Calculated properties

Nb4VCu5 (P4/mmm) | SevenNet-l3i5 (machine-learned potential) | bulk modulus: 161 GPa
Mg5CoNi2O8 (P4/mmm) | MACE-MPA-0 (machine-learned potential) (remark: not the ground state) | bulk modulus: 142 GPa
As3In7NP3 (R3m) | SevenNet-0 (machine-learned potential) | bulk modulus: 51 GPa
AgCuAlInS4 (I-4) | MACE-MPA-0 (machine-learned potential) | bulk modulus: 63 GPa
Al6Ge5 (R-3c) | MACE-MPA-0 (machine-learned potential) | bulk modulus: 72 GPa
Re7V (P4/mmm) | PET-OMat-S (machine-learned potential) | bulk modulus: 322 GPa
Ag4CoCu4 (I4/mmm) | PBEsol (remark: not the ground state) | bulk modulus: 141 GPa
Al7As3P4 (R3m) | GFN1-xTB (tight binding) | bulk modulus: 69 GPa